Computed values

formula  space group  case  functional  remark  result  lab value
rock-salt indium monophosphide(001) slab  -  t_film = 8.2 Å  r²SCAN  -  electron work function 4.88 eV  InP (zincblende, F-43m): work function = 4.65 eV (5e+15 carriers per cm³, 300 K, n-type, photoemission)
rock-salt SrS  Fm-3m  (001) surface, 14.9 Å film  r²SCAN  -  ionization potential 4.75 eV  -
orthorhombic ordered TiNCl0.75Br0.25  #42  -  PBE+D3(BJ)  -  volume per atom 17.0 A^3/atom  -
orthorhombic ordered RuCl1.5Br1.5  #38  neutral V_Br defect (site 2 of 2), 32-atom supercell, elemental reference states  DFT-LDA  doubtful: it includes the strain energy of another functional's geometry  formation energy E_f 2.80 eV  -
brannerite cadmium metavanadate(010) slab  -  t_film = 3.5 Å  GGA-PBEsol  -  computed Eg^dir 2.513 eV  -
monoclinic ordered SnSi0.5Ge1.5N4  #6  -  PET-MAD-S 1.6 (machine-learned potential)  -  E_f -0.13 eV/atom  -
RuNi2Si6  Immm  (001) surface, 11.7 Å film  PET-OMat-S (machine-learned potential)  -  surface energy 1.45 J m-2  -
orthorhombic Ag3Sn  -  Zn_Ag defect (site 1 of 2), 4.17% Zn substitution  GGA-PBE  doubtful: the k-mesh, or the interpolation on it, may be too coarse  DOS within ~0.4 eV of EF 0.270 states/eV per atom  -